First-principles data

| crystal | case | theory | remark | result |
|---|---|---|---|---|
| amorphous Ga-Zn mixed oxide with a molar Ga-to-Zn ratio of 1:5 | O atom (of those within 4 Å) whose 1s level changes most at an O vacancy (charge +2) | LAK ΔSCF on r2SCAN geometries | not checked against measurements; a learned potential made the glass; some sites include a lasting rearrangement of the glass | site-to-site variation (1σ) in the O 1s core-level shift across 29 sites 0.46 eV |
| non-crystalline In–Ga–Zn oxide with [In]:[Ga]:[Zn] = 2:1:3 | O atom (of those within 4 Å) whose 1s level changes most at an O vacancy holding one H (charge +1) | LAK ΔSCF on r2SCAN geometries | not checked against measurements; a learned potential made the glass; some sites include a lasting rearrangement of the glass | site-to-site variation (1σ) in the O 1s core-level shift across 21 sites 0.39 eV |
| amorphous In-Zn oxide (In:Zn = 2:1) | hydroxyl's O at interstitial H (charge -1; with two electrons trapped on metals) | r2SCAN ΔSCF | a learned potential made the glass; most sites may ionize in a larger cell; some sites aren't minima in HSE06; most sites include a lasting rearrangement of the glass; most sites are probably less stable than at charge +1 | site-to-site variation (1σ) in the O 1s core-level shift across 33 sites 0.36 eV |
| amorphous In-Ga oxide (In:Ga = 2:1) | O atom (of those within 4 Å) whose 1s level changes most at an O vacancy holding one H (charge +1) | LAK ΔSCF on r2SCAN geometries | not checked against measurements; a learned potential made the glass; some sites aren't minima in HSE06; some sites include a lasting rearrangement of the glass | site-to-site variation (1σ) in the O 1s core-level shift across 24 sites 0.38 eV |